DFT results

1. Al3 As2 P1 [Imm2, no. 44]: HSE06 hybrid DFT computed energy band gap 2.12 eV
2. Br1 Cl1 O2 Sb2, sheet, ΔL/L0 = +4.8% along the in-plane direction orthogonal to a shortest lattice vector, other dimensions clamped: DFT (PBEsol) electron affinity χ 4.90 eV
3. Mo1 W1 [Cmme, no. 67], biaxially strained by +0.8% in the (001) plane: DFT-LDA electronic density of states near the Fermi level (within about 0.2 eV) 0.558 states/eV per atom, strain energy 3.211 meV atom⁻¹, direction-averaged in-plane stress σip (positive for tension) 4.023 GPa
4. Bi4 Nd3 Ni3 [I-43d, no. 220]: DFT (PBE) cell length a 9.867 Å